Calculated properties

HISS run on H_i near the SiO2/Si-strained Si0.75Ge0.25(110) interface, distance to interface 1 = 0.4 Å, in a-SiO2, CN(Si) = 1 at q = +1, CN(Si) = 1 at q = -1 (remark: one site in one model; shallow levels aren't counted; its rebonding leaves an atom further out short of a bond) finished: stable charge with the Fermi level at the VBM of Si0.75Ge0.25 = 1 e, stable charge with the Fermi level at the CBM of Si0.75Ge0.25 = -1 e
r2SCAN+rVV10 on r2SCAN geometries run on one excess Rh atom in hydrogenated a-SiCN at 21 at.% H, q = +2, midgap Fermi level, mean over the most stable site in each supercell (remark: not checked against measurements; the glass is a bond-switching model; the guest binds to a flaw of the glass in some cells; the glass settled further in some cells; charge or spin leaves the guest in some cells) finished: solution energy (against bulk Rh) = 2.44 eV, solution energy (against a free Rh atom) = -3.35 eV
GGA-PBEsol run on polar Pca2₁ Hf0.5Zr0.5O2 containing Lu on 6.25% of cation sites together with compensating O-site vacancies on 1.56% of O sites, in-plane lattice fixed to the polar phase's (001) plane at -2% biaxial strain, most stable orientation of this phase, one Hf15Zr15Lu2O63 special quasirandom structure (remark: not checked against measurements) finished: shortest edge of the pseudocubic cell = 4.944 Å, middle edge of the pseudocubic cell = 5.143 Å, longest edge of the pseudocubic cell = 5.271 Å
RPBE on rescaled r2SCAN geometries run on ScAl in Pm-3m, free-standing 1.26 nm diameter [111] nanowire, 38 atoms per repeat, as Al19Sc19 (remark: partly reconstructed from the ideal cut; functionals differ widely on its moments) finished: largest atomic magnetic moment = 0.11 μB, lowest atomic magnetic moment (negative if opposed to the largest) = -0.05 μB, net sum of the atomic magnetic moments (per 38-atom cell) = 1.57 μB